BaNi<sub>4</sub>O<sub>8</sub> (R-3m), Br<sub>Ni</sub> defect (site 2 of 2), 1 in 8 by HSE -> net μ<sub>spin</sub> per cell 7 Bohr magnetons, max. atomic spin moment m<sub>s</sub> 1.758 Bohr magnetons
Ga<sub>6</sub>SbAs<sub>5</sub> (P31m), Vac<sub>As</sub><sup>×</sup> defect (site 1 of 2), 36-atom cell by r²SCAN (remark: doubtful) -> net μ<sub>spin</sub> per cell 0.250 Bohr magnetons, max. atomic spin moment m<sub>s</sub> 0.024 Bohr magnetons
NaFe<sub>2</sub>BiO<sub>6</sub> (R3), Vac<sub>Bi</sub><sup>×</sup> defect, 40-atom cell by r2SCAN+rVV10 -> net μ<sub>spin</sub> per cell 29 Bohr magnetons, max. atomic spin moment m<sub>s</sub> 3.173 Bohr magnetons
CdZn2S2Se (Cm), Ag substituting for Cd (next to 4 S), 1 in 6 by r2SCAN+rVV10 (remark: doubtful) -> net μ<sub>spin</sub> per cell 0.247 Bohr magnetons, max. atomic spin moment m<sub>s</sub> 0.028 Bohr magnetons
BiTaO<sub>4</sub> (P-1), Mo<sub>Bi</sub> defect (site 2 of 2), 1 in 4 by WC -> net μ<sub>spin</sub> per cell 3 Bohr magnetons, max. atomic spin moment m<sub>s</sub> 2.331 Bohr magnetons
YSc<sub>6</sub>GaN<sub>8</sub> (Pmm2), Vac<sub>Sc</sub><sup>×</sup> defect (site 3 of 6), 32-atom cell by HISS (remark: doubtful) -> net μ<sub>spin</sub> per cell 3 Bohr magnetons
Na<sub>6</sub>OTe<sub>2</sub> (P-3m1), Vac<sub>Na</sub><sup>×</sup> defect, 27-atom cell by r²SCAN (remark: doubtful: the moment doesn't fit the electron count, so bands are partly filled on this k-mesh) -> net μ<sub>spin</sub> per cell 0.889 Bohr magnetons, max. atomic spin moment m<sub>s</sub> 0.225 Bohr magnetons
Hf<sub>6</sub>PtSn (Pm-3), Fe<sub>Pt</sub> defect, 1 in 4 by MVS (remark: doubtful) -> net μ<sub>spin</sub> per cell 1.037 Bohr magnetons
CaBi<sub>2</sub>O<sub>6</sub> (P4<sub>2</sub>/mnm), Vac<sub>O</sub><sup>×</sup> defect (site 1 of 2), 36-atom cell by GGA-PBEsol (remark: doubtful) -> net μ<sub>spin</sub> per cell 0.222 Bohr magnetons, max. atomic spin moment m<sub>s</sub> 0.047 Bohr magnetons
Ca<sub>3</sub>MnNiO<sub>6</sub> (R-3c), Mn<sub>Ni</sub><sup>×</sup> defect, 44-atom cell by GGA-PBEsol (remark: not the ground state; doubtful: the moment doesn't fit the electron count, so bands are partly filled on this k-mesh) -> net μ<sub>spin</sub> per cell 22.67 Bohr magnetons, max. atomic spin moment m<sub>s</sub> 4.022 Bohr magnetons
Ba4MnTaO8 (Cmmm), neutral H interstitial, 28-atom cell by r²SCAN -> net μ<sub>spin</sub> per cell 9 Bohr magnetons, max. atomic spin moment m<sub>s</sub> 4.414 Bohr magnetons
ordered In<sub>0.5</sub>Ga<sub>0.5</sub>P (R-3m), Cd<sub>In</sub> defect, 1 in 8 by r2SCAN+D3(BJ) (remark: doubtful: the moment doesn't fit the electron count, so bands are partly filled on this k-mesh) -> net μ<sub>spin</sub> per cell 0.519 Bohr magnetons, max. atomic spin moment m<sub>s</sub> 0.049 Bohr magnetons
Ba3Hf2ZrO9 (P-3m1), Nb substituting for Hf, 1 in 6 by BEEF-vdW -> net μ<sub>spin</sub> per cell 0.999 Bohr magnetons, max. atomic spin moment m<sub>s</sub> 0.502 Bohr magnetons
ReOCl4 (I4), S substituting for O, 1 in 5 by r²SCAN -> net μ<sub>spin</sub> per cell 5 Bohr magnetons, max. atomic spin moment m<sub>s</sub> 0.861 Bohr magnetons
Rb<sub>2</sub>Co<sub>2</sub>NiS<sub>4</sub> (Fmmm), Au<sub>Ni</sub> defect, 1 in 4 by r2SCAN+rVV10 -> net μ<sub>spin</sub> per cell 9 Bohr magnetons, max. atomic spin moment m<sub>s</sub> 1.093 Bohr magnetons
Cu<sub>2</sub>Te<sub>2</sub>O<sub>5</sub>Cl<sub>2</sub> (P-4), S<sub>Cl</sub> defect, 12.5% S by r²SCAN (remark: not the ground state) -> net μ<sub>spin</sub> per cell 7 Bohr magnetons, max. atomic spin moment m<sub>s</sub> 0.661 Bohr magnetons
ordered Cd<sub>0.625</sub>Hg<sub>0.375</sub>Se<sub>0.25</sub>Te<sub>0.75</sub> (Pmm2), Sb<sub>Te</sub> defect (site 2 of 4), 1 in 12 by HSE12 (remark: doubtful) -> net μ<sub>spin</sub> per cell 0.000 Bohr magnetons, max. atomic spin moment m<sub>s</sub> 0.000 Bohr magnetons
TiIr<sub>6</sub>Rh (Fm-3m), Fe<sub>Rh</sub> defect, 1 in 4 by HSE (remark: doubtful) -> net μ<sub>spin</sub> per cell 1.448 Bohr magnetons
hexagonal YGaO3 (P63cm), Se substituting for Ga, 1 in 6 by vdW-DF-cx -> net μ<sub>spin</sub> per cell 1 Bohr magnetons
wolframite-type InVO<sub>4</sub> (P2/c), Zr<sub>V</sub> defect, 1 in 4 by GGA-PBEsol -> net μ<sub>spin</sub> per cell 1 Bohr magnetons, max. atomic spin moment m<sub>s</sub> 0.149 Bohr magnetons
CaV<sub>2</sub>O<sub>6</sub> (C2/m), Te<sub>V</sub> defect, 25% Te by AM05 -> net μ<sub>spin</sub> per cell 0.999 Bohr magnetons, max. atomic spin moment m<sub>s</sub> 0.106 Bohr magnetons
SrBi2O6 (P-31m), Ti substituting for Bi, 1 in 6 by CAM-B3LYP -> net μ<sub>spin</sub> per cell 1 Bohr magnetons, max. atomic spin moment m<sub>s</sub> 0.179 Bohr magnetons
AlVO<sub>4</sub> (F-43m), Cd<sub>Al</sub> defect, 1 in 8 by r²SCAN -> net μ<sub>spin</sub> per cell 1 Bohr magnetons, max. atomic spin moment m<sub>s</sub> 0.093 Bohr magnetons
Al<sub>4</sub>CO<sub>4</sub> (Cmc2<sub>1</sub>), Pb<sub>Al</sub> defect (site 3 of 3), 12.5% Pb by N12 -> net μ<sub>spin</sub> per cell 1 Bohr magnetons, max. atomic spin moment m<sub>s</sub> 0.291 Bohr magnetons
orthorhombic LaTaO<sub>4</sub>, Rh<sub>Ta</sub> defect, 25% Rh by GGA-PBEsol -> net μ<sub>spin</sub> per cell 2 Bohr magnetons, max. atomic spin moment m<sub>s</sub> 0.857 Bohr magnetons
FePO<sub>4</sub> (C2), As<sub>P</sub> defect, 1 in 4 by GGA-PBEsol -> net μ<sub>spin</sub> per cell 0.000 Bohr magnetons, max. atomic spin moment m<sub>s</sub> 3.715 Bohr magnetons
CsKCdPb (Ama2), Ga<sub>Pb</sub> defect, 1 in 8 by LDA (remark: doubtful) -> net μ<sub>spin</sub> per cell 0.000 Bohr magnetons, max. atomic spin moment m<sub>s</sub> 0.000 Bohr magnetons
Ac4CoCl5 (C2/m), neutral Ac interstitial, 30-atom cell by GGA-PBEsol (remark: doubtful) -> net μ<sub>spin</sub> per cell 0.681 Bohr magnetons
Sr<sub>2</sub>SiS<sub>4</sub> (P2<sub>1</sub>/m), I<sub>S</sub> defect (site 2 of 3), 1 in 16 by r2SCAN+D3(BJ) -> net μ<sub>spin</sub> per cell 1 Bohr magnetons, max. atomic spin moment m<sub>s</sub> 0.227 Bohr magnetons
pyrite-type MgO<sub>2</sub>, Ta<sub>Mg</sub> defect, 1 in 8 by GGA-PBEsol (remark: doubtful: the cell isn't fully relaxed) -> net μ<sub>spin</sub> per cell 3 Bohr magnetons, max. atomic spin moment m<sub>s</sub> 0.594 Bohr magnetons
SiSe2 (P21/c), Re substituting for Si (site 2 of 2), 1 in 8 by PBEsol+SOC -> net μ<sub>spin</sub> per cell 0.955 Bohr magnetons, max. atomic spin moment m<sub>s</sub> 0.543 Bohr magnetons, maximum absolute m<sub>orb</sub> over all atomic sites 0.056 Bohr magnetons
Zr<sub>2</sub>TiVS<sub>8</sub> (P-3m1), Cl<sub>S</sub> defect (site 1 of 4), 1 in 24 by r2SCAN+D3(BJ) -> net μ<sub>spin</sub> per cell 4 Bohr magnetons